First-principles data

| compound | space group | case | method | remark | result |
|---|---|---|---|---|---|
| non-crystalline In–Ga–Zn oxide with [In]:[Ga]:[Zn] = 2:1:1 | - | O atom (neighbours Ga at 2.04 Å (which has 5 O), In at 2.16 Å (4 O), In at 2.17 Å (7 O), In at 2.32 Å (6 O); 2.62 Å from the defect) at an O vacancy (charge +1; the missing O was bonded to 3 In and 1 Zn; nearest metals In at 1.9 Å, Zn at 2.2 Å, In at 2.3 Å, In at 2.4 Å and Ga at 3.3 Å) | HSE06 on r2SCAN geometries | a learned potential made the glass; this form is never the stable one in HSE06 | net s spin on the atom (in its PAW sphere) 0.010 electrons; net p spin on the atom (in its PAW sphere) 0.093 electrons |
| the reaction CCHCO* → CHC* + CO* on Rh(211) | - | - | rev-vdW-DF2 | not checked against measurements | reaction energy (each species adsorbed separately) -1.07 eV |
| single gas-phase pair of neutral Na and Sr atoms | - | lowest electronic state found, relative to the separate atoms | scalar-relativistic MP2 | not checked against measurements | interaction energy (3.5 Å apart) 0.068 eV |
| YAl$_3$N$_4$ | Cm, no. 8 | B$_{\mathrm{Y}}$ center, an ordered alloy | HSE06 | - | distance from the B atom to its nearest neighbour, N (charge +2) 1.58 Å; displacement of the B atom from the lattice site (charge +2) 0.35 Å; distance from the B atom to its nearest neighbour, N (charge 0) 1.50 Å; displacement of the B atom from the lattice site (charge 0) 0.55 Å |